{"compound": "organosilicate glass (SiCOH) with CH2 as a quarter of its bridges (modelled as Si32C16O48H32)", "system": "reaction Si-C + HCl → Si-Cl + H-C of one molecule with one Si-C bond, at one 1.86 Å bond picked as typical, with the attacked Si bonded to 2 O and 2 C, and the leaving C to 2 H and 2 Si at angles of 107°, 110° and 115° to the bond, with the molecule beside it, before it reacts", "method": "r²SCAN+rVV10", "remark": "the glass is a bond-switching model", "Si(attacked)–C(leaving) distance [Å]": 1.87, "r(Si_attacked–Cl_molecule) [Å]": 4.02, "Cl(molecule)–H(transferred) distance [Å]": 1.32, "C···H distance (leaving atom to transferred atom) [Å]": 2.85}
{"compound": "zinc-blende GaAs", "space_group": "F-43m", "system": "Mg on Ga's site, charge -1, atom: Ga with 4 As at 2.42 to 2.47 Å, 4.0 Å from the defect", "method": "PBEsol ΔSCF on r²SCAN geometries", "remark": "such values missed their lab check, which had only other elements; one k-point can split like atoms by about 0.3 eV", "Ga 2p core-electron binding energy shift (ΔCEBE) relative to the pristine lattice [eV]": -0.25}
{"compound": "a-InGaZnO4 at a low density of 5.24 g/cm³", "system": "In atom (with a share of the trapped electrons; neighbours O at 2.15, 2.16, 2.21, 2.34 and 2.50 Å; nearest metal In at 3.04 Å; 3.4 Å from the defect) at an O vacancy holding one H (charge -1; as H on metal; the missing O was bonded to 1 In, 1 Ga and 1 Zn; nearest metals Ga at 1.8 Å, Zn at 2.1 Å, In at 2.3 Å, Zn at 2.9 Å and Zn at 3.2 Å)", "method": "LAK on r²SCAN geometries", "remark": "such values missed their lab check, which had only other elements; a learned potential made the glass; it may ionize in a larger cell; metals trap two of the electrons, and in HSE06 such forms are almost never as stable as charge +1; the sign means little, as η is near 1", "¹¹⁵In C_Q [MHz]": 159, "ηQ": 0.88}
{"compound": "alpha-tin monoxide", "space_group": "P4/nmm", "system": "Si_i defect", "method": "r²SCAN+rVV10 with HSE06 band edges", "remark": "a lower state may be missing; a further charge may be stable; this method missed its lab check", "most positive thermodynamically stable charge state [e]": 1, "lowest charge state that is stable [e]": 0.00}
{"compound": "gas-phase reaction TaCl4(NEtMe) → TaCl4 + NEtMe", "method": "r²SCAN-D4//PBE0-D3(BJ)", "remark": "not checked against measurements", "reaction enthalpy for bond cleavage at 298 K [kJ mol⁻¹]": 295.0}
{"compound": "CH2CHCHC* dissociation to CHCHCHC* + H* on the CoSi(100) surface exposing both Co and Si", "method": "rev-vdW-DF2", "remark": "not checked against measurements", "ΔrE for separately adsorbed species [eV]": -0.12}
{"compound": "gas-phase dissociative ionization e⁻ + BH(OtBu) → BH⁺ + OtBu + 2 e⁻", "method": "ωB97M-V//ωB97X-D3(BJ)", "remark": "not checked against measurements", "thermodynamic threshold energy at 0 K [eV]": 14.83}
{"compound": "substitutional N at the O site in a-InGaZnO with In:Ga:Zn = 1:1:4", "system": "O site, originally CN = 3 with r(O–Zn) = 1.90, 1.91 Å and r(O–In) = 2.07 Å", "method": "DFT-r2SCAN", "remark": "a learned potential made the glass; not checked against measurements, and a related check on crystals missed; a single hole may be bound too weakly; one site in one model; may include the glass's own relaxation", "(0/−) acceptor level below the conduction band [eV]": 0.37, "acceptor ionization energy (0/−) [eV]": 0.88}